r2SCAN meta-GGA gives ZrNi4Al (space group F-43m) a plasma frequency of 3.21 eV, a rms Fermi velocity of 2.50 ×10⁵ m/s and a resistivity times mean free path of 13.3 ×10⁻¹⁶ Ω m².

r2SCAN meta-GGA gives Li3GeF7 (space group Cm) a formation energy of -2.9 eV/atom.

r2SCAN meta-GGA predicts that F₈Fr₄Rb₃ (space group C2/m) has a volume of 28 Å³/atom.

r2SCAN+U predicts that CoCu₂O₂₄P₆Ti₃ (space group P1) has an electrons per atom (filled shells, P 3p) of 1.0, a band centre from the valence band top (filled shells, P 3p) of -6.54 eV, an electrons per atom (filled shells, O 2p) of 5.0 and a band centre from the valence band top (filled shells, O 2p) of -4.34 eV.

HSE06 hybrid DFT predicts that In₂S₃Si (space group P1̄) has a calculated band gap of 1.0 eV.

r2SCAN meta-GGA gives Ta₂Tc₃Zr (space group P4/mmm) a mean Bader basin volume (Zr) of 13.2 Å³, a mean Bader basin volume (Ta) of 14.0 Å³ and a mean Bader basin volume (Tc) of 19.2 Å³.

r2SCAN+U predicts that F₆NiPd (space group R3̄) has a site moments (Ni) of 1.73 μB and a site moments (Pd) of 0.04 μB.

r2SCAN meta-GGA gives Ir₃Si₅Y₂ (space group Ibam) a mean Bader basin volume (Y) of 14.3 Å³, a mean Bader basin volume (Ir) of 24.0 Å³ and a mean Bader basin volume (Si) of 12.9 Å³.

r2SCAN+rVV10 predicts that In₅Te₆ (space group C2/m) has a states at Fermi level with spin-orbit coupling of 0.25 per eV per atom.

r2SCAN+rVV10 predicts that BrTeU (space group Pmmn) has a nearest neighbours (U–Br) of 2.93 Å and a nearest neighbours (U–Te) of 3.14 Å.

r2SCAN+U predicts that Gd₂O₇V₂ (space group Fd3̄m) has an electrons per atom (filled shells, O 2p) of 4.9 and a band centre from the valence band top (filled shells, O 2p) of -3.56 eV.

r2SCAN meta-GGA predicts that Al₂Fe₂IrRhTi₂ (space group P4̄m2) has a calculated band gap of 0.4 eV.